According to r2SCAN, Al₄Cu₃Co (space group Im3̄m, #229) has a mean energy of a set of vacancies of 0.26 eV.
According to HSE06, on the structure from rev-vdW-DF2, of the electrons alone, at long wavelengths, SnGeO4 (space group Cmmm) has a refractive index in HSE06 of 2.011 and a birefringence in HSE06 of 0.094.
According to r2SCAN+rVV10, Hg₇Pd₂Cs₃ (space group I4/mmm, #139) has a shear modulus of 7 GPa and a Young's modulus of 19 GPa.
According to r2SCAN+rVV10, the point defect Sᵢ in Sr₃Cs₂Cl₈ (space group C2/m, #12) (remark: with one Cl atom pushed out of its site) has a binding energy of one added S atom of -1.49 eV and a volume that one added S atom takes up of 6.0 Å³.
At the r2SCAN level, the (101) face of Ni₂Sc₆Ge (space group Immm, #71) (spin polarization neglected) shows a surface energy of 1.36 J/m2.
At the r2SCAN level, Co₄Mn₃Ge (space group I4/mmm, #139) shows a density of 8.56 g/cm³, an energy above competing phases of 36 meV/atom, a cohesive energy of 4.24 eV/atom and a states at Fermi level of 0.62 per eV per atom.
At the r2SCAN level, the (212) face of Ir₂FeTh (space group P4/mmm, #123) shows a surface energy of 1.24 J/m2.
At the r2SCAN level, Al₂₀InGd₁₁O₄₈ (space group F222, #22) shows a shear modulus of 107 GPa and a Young's modulus of 268 GPa.
At the HSE06+D3 level, TiZn₂ON₂ (space group Cmc2₁, #36) shows a volume of 11.8 Å³/atom.
At the r2SCAN+rVV10, against HSE06's band edges level, the point defect Znᵢ in wurtzite indium phosphide shows a defect's donor level, below the conduction-band bottom of 0.45 eV and a defect's deepest level, from the nearer band edge of 0.73 eV.
At the r2SCAN level, Al₄CoFe₃ (space group I4/mmm, #139) (remark: the magnetic order is undecided) shows a largest atomic moment of 2.22 μB, a magnetisation of 0.39 T and a size of the spin polarisation at Fermi level of 70 %.
At the r2SCAN+rVV10 level, Nb₂ZrTe₆ (space group C2/m, #12) shows a calculated band gap of 0.00 eV.